First-principles data

Task: estimate the PW91 result for cubic CdS (space group F-43m, No. 216) (+4.5% shear strain between [001] and [110]).
Answer: calculated band gap 0.92 eV
As measured, unstrained CdS (cubic, F-43m) has a band gap of 2.41 eV.

Task: estimate the HSE result for a sheet of SnO (-0.5% biaxial strain in its plane).
Answer: calculated band gap 3.23 eV

Task: estimate the GGA-PBE result for LaLuY2O6 (space group P3m1, No. 156) (-2.25% biaxial strain in the (0001) plane, other dimensions held).
Answer: calculated band gap 3.91 eV

Q: What does HSE03 give for W2MoSi6 (space group C222, No. 21)?
A: The calculated band gap is 0.18 eV.

Q: What does HSE06@PBE give for beta-Sn3N4?
A: The calculated band gap is 1.32 eV.
Experiment gives Sn3N4 (γ, spinel, Fd-3m) a band gap of 1.55 eV.

Task: estimate the LDA result for SbB3P4 (space group Amm2, No. 38).
Answer: calculated band gap 0.00 eV

Task: estimate the LAK result for ZnHgSeTe (space group R3m, No. 160).
Answer: calculated band gap 0.00 eV

Q: What does GGA-PBEsol give for Pb4HfZrSn2O12 (space group Amm2, No. 38) (+1% biaxial strain in the (100) plane, other dimensions held)?
A: The calculated band gap is 2.26 eV.

Q: What does GGA-PBEsol give for CuIn2SnO6 (space group P-6m2, No. 187) (at 5 GPa)?
A: The calculated band gap is 0.00 eV.

Task: estimate the GLLB-SC result for GeSiO4 (space group Imm2) (at 2.5 GPa).
Answer: calculated band gap 7.69 eV

Task: estimate the LDA (VWN) result for FePd (space group R-3m, No. 166).
Answer: calculated band gap 0.00 eV

Q: What does GGA-PBE give for Co4Cu3Al7 (space group P3m1, No. 156) (-1.6% uniaxial strain along [11-20])?
A: The calculated band gap is 0.00 eV.